DFT results

1. SrAl2S4 (strontium aluminum sulfide) (space group I422, #97), +0.8% (110) biaxial strain: DFT-PBEsol energy relative to the unstrained structure 0.872 meV/atom, mean in-plane stress σ∥ (positive = tensile) 0.759 GPa
2. RbMgInBr6 (rubidium magnesium indium bromide) (space group P312, #149), lattice parameters set to RbCdInBr6 values: DFT-r2SCAN (remark: without LO-TO splitting) highest optical phonon frequency at Γ 239 cm-1
3. AsO3Sc (space group R3m, #160): RPA@r2SCAN formation energy from the elements -2.58 eV atom⁻¹
4. intermetallic TiCoAl (space group I4mm, #107), -1.5% strain applied along the [001] axis: DFT-PBEsol ρλ figure of merit for basal-plane transport 11.42 10⁻¹⁶ Ω m², c-axis resistivity scaling figure of merit (ρ0λ) 13.13 10⁻¹⁶ Ω m², energy relative to the unstrained structure 1.149 meV/atom, uniaxial stress σ (positive in tension) -1.520 GPa